Calculated properties

transition-state theory on rev-vdW-DF2//r2SCAN+rVV10 gives the reaction O-H* + Ge2H6 → O-GeH3* + GeH4 (first ligand exchange; GeH3 = germyl) on low-cristobalite SiO2(101) carrying 4.9 single (Q³) SiOH groups per 100 Å² (1.63 nm² cell) (remark: r2SCAN+rVV10 missed its lab check on barriers) a log10 of the rate of crossing the barrier in s⁻¹ (from the gas at 1 Torr, per free site, 100 °C) of -19.7, a log10 of the rate of crossing the barrier in s⁻¹ (from the gas at 1 Torr, per free site, 200 °C) of -15.4, a log10 of the rate of crossing the barrier in s⁻¹ (from the gas at 1 Torr, per free site, 300 °C) of -12.5, a log10 of the rate of crossing the barrier in s⁻¹ (from the gas at 1 Torr, per free site, 400 °C) of -10.5, a log10 of the rate constant of crossing the barrier in s⁻¹ (from the adsorbed state, 100 °C) of -12.6 and a log10 of the rate constant of crossing the barrier in s⁻¹ (from the adsorbed state, 200 °C) of -7.5.